DFT results

Calculations on neutral interstitial B in BGaSb2 (space group P-4m2) (32-atom supercell, referenced to the pure elements) with r2SCAN meta-GGA yield an E_form of 1.97 eV.
With PET-MAD-S 1.6+D3(BJ) (machine-learned potential), we obtain for vacancy-ordered double perovskite Rb2SnCl6 (space group Fm-3m) an enthalpy of formation of -1.84 eV per atom. In the lab, it shows a formation enthalpy of -1529 kJ/mol (single crystal, 298 K).
With DFT (PBEsol), we obtain for a (100)-oriented surface of ruthenium disulphide (space group Pnnm) (4.5 Å thick film) a nearest-neighbor distance averaged over all atoms of 2.161 Å, a z_max − z_min of the slab's atomic positions of 3.848 Å and a minimum nearest-neighbour distance of 2.112 Å.
With DFT (PBE), we obtain for a (101)-oriented surface of copper(II) oxide (space group P42/mmc) (7.7 Å thick film) a nearest-neighbor distance averaged over all atoms of 1.880 Å, a z_max − z_min of the slab's atomic positions of 6.207 Å and a minimum nearest-neighbour distance of 1.843 Å.
Calculations on a (110)-oriented surface of beta-silicon carbide (d_slab = 6.2 Å, hydrogen termination) with DFT (PBE) yield a CBM depth below vacuum of 2.72 eV.
With PET-OMat-S+D3(BJ) (machine-learned potential), we obtain for a two-dimensional crystal of ordered MoS0.5Se1.5 (space group P2/m) (layer count 2) a cleavage energy of 0.56 J/m².
With SCAN, we obtain for a neutral Co-on-Zn antisite in CoO3Zn (space group R-3) (40-site supercell) a net μ_spin per cell of 11 μB and a largest atomic spin magnetic moment of 2.915 μB.
With HSEsol, we obtain for a (11-20) film of Bi (about 14 Å thick, with Sn for the outermost Bi) a theoretical bandgap energy of 0.00 eV.
Calculations on a two-dimensional crystal of indium monosulfide with HSE06 hybrid DFT yield a CBM depth below vacuum of 3.46 eV.
With r2SCAN meta-GGA, we obtain for a (11-20)-oriented surface of AlInMgO4 (space group R3m) (5.0 Å thick film) a CBM depth below vacuum of 3.57 eV.
Calculations on ordered Sc1.5In1.5YN4 (space group Pm) with optB88-vdW (remark: doubtful) yield a directionally averaged hole effective mass (harmonic mean) of 0.542 m_0.
Calculations on AuInSn (space group I4mm) with PET-MAD-S 1.6 (machine-learned potential) yield an enthalpy of formation of -0.01 eV per atom.
Calculations on ordered Sc0.6In0.4N (space group C2/m) with PET-OMat-S+D3(BJ) (machine-learned potential) yield a volume of 11.8 Å3/atom.
With DFT (PBE), we obtain for Mg2Zn3O5 (space group C2/m) an a of 9.613 Å, a lattice parameter b of 4.296 Å, a unit cell dimension c of 6.799 Å, a mass density of 5.413 g/cm^3, a nearest-neighbor distance averaged over all atoms of 2.127 Å and a β (conventional cell) of 134.8 deg.
Calculations on a (110)-oriented surface of Ga4Pt (space group Ccce) (7.6 Å thick film) with DFT (PBEsol) yield a surface energy per unit area of 0.82 J/m².
With WC, we obtain for a (110)-oriented surface of AuGaLi2 (space group F-43m) (4.4 Å thick film) a D(E) averaged from about 0.2 eV below to about 0.2 eV above EF of 0.267 states/eV per atom.
With DFT (PBE), we obtain for Ge6PbSi4Sn (space group C2) a volume of 24.9 Å3/atom.
With RPBE, we obtain for B2 CdSr a D(E) averaged from about 0.4 eV below to about 0.4 eV above EF of 0.681 states/eV per atom.
With rVV10, we obtain for a two-dimensional crystal of boron arsenide (space group P63/mmc) (1-layer slab) a cleavage energy of 0.33 J/m².
Calculations on ordered Sc0.5In0.375Al0.125N (space group Cm) with DFT (PBEsol) yield an a of 20.71 Å, a lattice parameter b of 3.190 Å, a unit cell dimension c of 5.530 Å, a mass density of 6.052 g/cm^3, a nearest-neighbor distance averaged over all atoms of 2.205 Å and a β (conventional cell) of 95.01 deg.
Calculations on ordered LuAl0.5Ga0.5O3 (space group R3) with MACE-MPA-0 (machine-learned potential) yield an enthalpy of formation of -3.16 eV per atom.
Calculations on a neutral Ge vacancy (next to 2 Ge, 3 Si, 2 Ta and 3 W) in ordered TaWGe1.5Si2.5 (space group Pm) (24-atom supercell, referenced to the pure elements) with r2SCAN meta-GGA yield an E_form of 2.18 eV.
With vdW-DF-C09, we obtain for the (110) surface of LuAuSn (space group F-43m) (7.1 Å film) a D(E) averaged from about 0.2 eV below to about 0.2 eV above EF of 0.974 states/eV per atom.
With r2SCAN meta-GGA, we obtain for a neutral Ti vacancy (site 1 of 2) in C3Hf2N3Ti4 (space group C2) (36-atom supercell, referenced to the pure elements) an E_form of 5.28 eV.